DFT results

- ScAlSn (I4/mmm): PBEsol lowest ω_opt(Γ) (< 0 if imaginary) 72.66 1/cm
- RhNiHg2 (P4/mmm): PBEsol lowest ω_opt(Γ) (< 0 if imaginary) 44.05 1/cm
- ScPt2Ga (P63/mmc): PBEsol lowest ω_opt(Γ) (< 0 if imaginary) 58.82 1/cm, ρph(300 K) in the ab plane 22.05 μΩ-cm, c-axis electron-phonon resistivity at 300 K 40.59 μΩ-cm, total EPC strength λ 0.476, electronic mean free path ℓ at 300 K 5.490 nm
- 4Hb-TaS2: LDA lowest ω_opt(Γ) (< 0 if imaginary) 24.97 1/cm
- Ta4Nb3 (P6/mmm), -1.2% biaxial strain in the (0001) plane: MACE-MPA-0 (machine-learned potential) lowest ω_opt(Γ) (< 0 if imaginary) 63.30 1/cm
- Ge7Si3 (R3m), +2.4% biaxial strain in the (11-20) plane: Tersoff (force field) lowest ω_opt(Γ) (< 0 if imaginary) 65.23 1/cm
- MoVS2Se2 (P3m1): HSE06+D3(BJ) lowest ω_opt(Γ) (< 0 if imaginary) 38.15 1/cm
- Cs2AuAs (Cmcm), at 2 GPa: r2SCAN lowest ω_opt(Γ) (< 0 if imaginary) 41.20 1/cm